Simulation summary

monoclinic GaZn2La8 in C2/m, #12 was studied in r²SCAN, where its volume per atom equals 31.3 Å³ per atom. Within r²SCAN, rhombohedral ZnIr2Sc4 in R-3m, #166 is found to have a volume per atom of 19.0 Å³ per atom. Within r²SCAN+rVV10, monoclinic SnHfS4 in C2/m, #12 is found to have a volume per atom of 23.0 Å³ per atom. Within r²SCAN+U, SrNpTiO6 in P-31c is found to have a volume per atom of 14.8 Å³ per atom.